crystal  symmetry  case  method  remark  result
polar orthorhombic (Pca21) Hf0.5Zr0.5O2 with Al on 6.25% of the cation sites and compensating vacancies on 1.56% of the O sites  -  clamped to the polar phase's (001) plane at +3% biaxial strain, in its own lowest orientation, one quasi-random Hf15Zr15Al2O63 cell  PBEsol  not checked against measurements  short lattice constant of the pseudocubic cell 4.927 angstrom; bpc (apc ≤ bpc ≤ cpc) 5.165 angstrom; length of the longest pseudocubic cell edge 5.387 angstrom
Mo(cyclo-C(CH2)CHCHCHCHCH)* → Mo* + cyclo-C(CH2)CHCHCHCHCH* on Mo(110)  -  -  non-spin-polarized r²SCAN+rVV10//rev-vdW-DF2  the same calculation in rev-vdW-DF2 missed its lab check; these minima needn't be the lowest  Ea (forward, from the last local minimum before the TS) 0.149 eV; transition-state energy relative to the local minimum just after it on the reaction path 0.547 eV
amorphous In-Ga-Zn oxide (In:Ga:Zn = 5:1:6)  -  O atom (of a hydroxyl; neighbours Zn at 2.09 Å (which has 4 O), In at 2.32 Å (6 O), In at 2.39 Å (5 O); H at 0.968 Å; 0.97 Å from the defect) at interstitial H (charge +1; as a hydroxyl; nearest metals Zn at 2.6 Å, In at 2.7 Å, In at 2.7 Å, In at 2.9 Å and Zn at 2.9 Å)  r²SCAN with a full core hole  such values missed their lab check; a learned potential made the glass  E_onset(with defect) − E_onset(without defect) for the same atom's O K-edge absorption 1.76 eV; O K-edge XAS centroid shift vs. the same atom in the defect-free structure 0.75 eV
β-Si3N4 (0001) facet functionalized with NH2 at 6.0/nm² and NH at 6.0/nm²  -  Zr atom (in C6H18N3Zr; bonded to 3 N, and to 2 N of the surface) of the adsorbed product of the step N-H* + Zr(NMe2)4 → N-Zr(NMe2)3* + HNMe2, coverage 0.67 per nm²  r²SCAN+rVV10  the product may have lower forms  smallest bonded Zr–N distance 2.08 angstrom; largest bonded Zr–N distance 2.14 angstrom; distance from Zr to the nearest surface N atom 2.14 angstrom; maximum bond length r_max(Zr–N_surf) 2.65 angstrom; height above the topmost non-hydrogen atom of the adsorbate-free surface 1.6 angstrom
amorphous SiO2 with 4.1 OH per nm²  -  reaction O-H* + HfI4 → O-HfI3* + HI at a full inhibitor layer of butylphosphonic acid (bound by BuPO3H2 + OH* → PC4H10O3* + H2O; 3.4 per nm²), less one molecule per cell,, 1.45 nm² cell  r²SCAN+rVV10  an unconfirmed saddle; one patch of a glass that a learned potential made; the slab has a lower form  transition-state Bader charge of the reacting O atom -1.51 e; transition-state Bader charge of the reacting H atom 0.16 e; transition-state Bader charge of the reacting Hf atom 2.36 e; transition-state Bader charge of the reacting I atom -0.10 e
gaseous W(CO)(NO)  -  name: carbonyl(nitrosyl)tungsten  ωB97M-V//ωB97X-D3(BJ)  spin-contaminated  tungsten 6s content of the orbital containing the added electron in the relaxed negative ion 48 %; tungsten 5d content of the orbital containing the added electron in the relaxed negative ion 48 %; RMS radius of the excess-electron orbital in the relaxed anion 1.7 angstrom
CaZn11  I41/amd  r2SCAN structure  LAK + Boltzmann transport with a constant relaxation time  the same calculation in r2SCAN missed its lab check on Hall coefficients for a constant mean free path; the mean Hall coefficient's sign depends on the scattering that is assumed  weak-field ordinary Hall coefficient at 295 K with the magnetic field along the a axis -3.56 ×10⁻¹⁰ m³/C; RH (ordinary, B → 0, B ∥ c, T = 295 K, negative if electron-like) -0.003 ×10⁻¹⁰ m³/C; orientation-averaged normal Hall coefficient at 295 K (low field, negative for n-type conduction) -2.38 ×10⁻¹⁰ m³/C
hexagonal Laves phase ScRu2  -  r2SCAN structure  LAK  -  mean Fermi velocity vF 3.46 ×10⁵ m/s
HCHO adsorbed on bare Si(100), with buckled dimers (p(2×2))  -  coverage 0.85 per nm², intact  RPBE-D3//r²SCAN+rVV10  the same calculation in r2SCAN+rVV10 missed its lab check  energy of adsorption, negative when adsorption is favorable -2.05 eV
clean α-Al2O3(0001)  -  C atom (bonded to 3 H and N; one of 2 alike) of intact adsorbed HNMe2, coverage 0.73 per nm²  r²SCAN+rVV10  -  d_C-H 1.09 angstrom; d_C-N 1.48 angstrom; height above the topmost non-hydrogen atom of the adsorbate-free surface 2.8 angstrom
cubic SrTiO3  -  substitutional Y impurity at the Ti site (YTi)  r²SCAN with HSE06 band edges + a polaron self-interaction correction  less sure for a partly filled d or f shell; the host's gap is unsure; this method missed its lab check  (0/-1) charge transition level above the VBM 0.37 eV; (0/-1) charge transition level below the CBM 2.96 eV
TaBr on Si-terminated TaSi2(10-12)  -  -  r²SCAN+rVV10//rev-vdW-DF2  the same calculation in rev-vdW-DF2 missed its lab check  formation energy with Ta(s), HBr(g) and H2(g) as reference states -1.97 eV